Calculated properties

Calculations on a pair made of La on the Hf site and La on the Hf site in hafnium oxide (space group Pca21, orthorhombic) (most stable geometry for each charge state) with HSE (remark: the pair may not be bound; not checked against measurements) yield a formation energy change ΔE_form at the VBM for defect charge -2 and a -1.5% hydrostatic change in cell volume of 630 meV, a formation energy change ΔE_form at the VBM for defect charge -2 and a +1.5% hydrostatic change in cell volume of -600 meV, a change in defect formation energy at -2% biaxial strain in the (001) plane for charge state -2, with the Fermi level at the VBM of 1001 meV, a change in defect formation energy at +2% biaxial strain in the (001) plane for charge state -2, with the Fermi level at the VBM of -1009 meV, a ΔE^f (q = -2, E_F = E_v, σ ∥ [100], ε = -1%) of 124 meV and a ΔE^f (q = -2, E_F = E_v, σ ∥ [100], ε = +1%) of -119 meV.